Simulation summary

When the reaction Si-CH3 + H2S → Si-SH + CH4 of one molecule with one Si-CH3 bond in amorphous SiCN:H with a hydrogen content of 39 at.% (simulation cell Si₃₆N₂₂C₂₈H₅₄) (scissile bond of 1.87 Å chosen to give a low-energy product, attacked Si center bearing 2 N and 2 C, departing C bearing 3 H and 1 Si, angled 109°, 110° and 114° from that bond) is calculated with r2SCAN on r2SCAN+rVV10 geometries (remark: the same calculation in r2SCAN+rVV10 missed its lab check on reaction energies; the glass is a bond-switching model), the reaction energy ΔE (from the isolated molecule and bare glass, byproduct released as gas, negative if favorable) is -1.00 eV. We ran PBE0-D3(BJ)//ωB97X-D3(BJ) on the vapor-phase conversion of MoBr₄ into Mo(SiH₃)₂Br₄ via Si₂H₆ oxidative addition (remark: the same calculation in ωB97M-V missed its lab check on transition metals' reaction enthalpies) and found that its enthalpy of reaction at 298 K is 101.6 kJ mol⁻¹. When the nearest metal to an H on metal at an O vacancy holding one H (charge +1) in amorphous indium zinc oxide with an atomic In:Zn ratio of 1:5 is calculated with r2SCAN ΔSCF (remark: not checked against measurements; a learned potential made the glass; without the cell's charged background, about 0.2 eV higher per unit of positive charge; some sites include a lasting rearrangement of the glass), the mean Zn 2p core-level binding-energy shift over 5 Zn sites (relative to the Zn mean in the defect-free film) is 0.29 eV, the Zn 2p binding energy minus its mean value in the defect-free film (minimum over 5 Zn sites) is 0.03 eV and the XPS binding-energy shift of Zn 2p from the zinc average in the defect-free film (highest value among 5 sites where the probed atom is Zn) is 0.51 eV. We ran transition-state theory on rev-vdW-DF2//r2SCAN+rVV10 on the reaction O-[C3H9Si]* + Ta(NMe2)5 → O-Ta(NMe2)4* + [C3H9Si]NMe2 (Ta(NMe2)5 = pentakis(dimethylamido)tantalum) at a full inhibitor layer of (dimethylamino)trimethylsilane (bound by SiMe3(NMe2) + H* → SiC3H9* + C2H7N; 2.8 per nm²) on a-SiO₂ with a surface OH coverage of 4.1 per nm² (A = 1.45 nm², P = 10 Pa) (remark: not checked against measurements; from a constrained structure, not a true saddle; one patch of a glass that a learned potential made; the slab has a lower form; with estimated vibrations) and found that its decadic logarithm of the rate coefficient in s⁻¹ for reaction out of the adsorbed state at 250 °C is -22.3.